Calculated properties

At the r2SCAN meta-GGA level, ordered Sn0.25Ge1.75C (P3m1, trigonal) shows an electronic DOS in a window of about ±0.4 eV centered on the Fermi energy of 0.136 states/eV per atom. At the DFT-LDA level, AlTa2C (R-3m, rhombohedral) shows a ΔHf of -0.47 eV/atom. At the HSE06+D3(BJ) level, Mo2WS5Se (P3m1, trigonal) shows a calculated minimum direct band gap of 1.769 eV and a harmonic mean of the directional hole effective masses of 0.674 mₑ. At the HSE06+D3 level, IBrCl2 (P-1, triclinic) (at 4 GPa) (remark: without LO-TO splitting) shows a highest optical phonon frequency at Γ of 337 cm⁻¹.